DFT results

When the (110) surface plane of Ba₈Sr₇TcO₂(O₂)₁₅ (No. 1) is calculated with DFT-r2SCAN (remark: may be polar), the γ_surf is 0.5 J/m².
When the (310) surface plane of hemimorphite (Zn₄Si₂O₇(OH)₂·H₂O) is calculated with DFT-r2SCAN (remark: perhaps lowered by a distortion), the γ_surf is 0.7 J/m².
When the (203̄) surface plane of Ag₁₆In₁₅GaSe₁₆S₁₆ (No. 5) is calculated with DFT-r2SCAN, the γ_surf is 0.4 J/m².
When the (110) surface plane of Zn₄TeSe₃ (No. 121) is calculated with r2SCAN+rVV10, the γ_surf is 0.5 J/m².
When the (112) surface plane of ErPt₂Si₂ (No. 139) is calculated with DFT-r2SCAN, the γ_surf is 1.4 J/m².
When the (001) surface plane of TlCu₄Te₃ (No. 123) is calculated with DFT-r2SCAN, the γ_surf is 0.0 J/m².
When the (331) surface plane of Au₂TiAl (No. 225) is calculated with DFT-r2SCAN, the γ_surf is 1.3 J/m².
We ran r2SCAN+rVV10 on the (100) surface plane of Tl₂CdSnTe₄ (No. 121) and found that its γ_surf is 0.3 J/m².
When the (101̄5) surface plane of ZnMoN₂ (No. 186) is calculated with DFT-r2SCAN, the γ_surf is 2.2 J/m².
We ran DFT-r2SCAN on the (101) surface of BiGaO3 (Pcca) and found that its γ_surf is 0.7 J/m².
When the (010) surface plane of La₃Nd₂Sn₄ (No. 14) is calculated with r2SCAN+rVV10, the γ_surf is 1.1 J/m².
When the (101̄1) surface plane of 6H-Ba₃ZnSb₂O₉ is calculated with DFT-r2SCAN (remark: perhaps lowered by a distortion), the γ_surf is 1.0 J/m².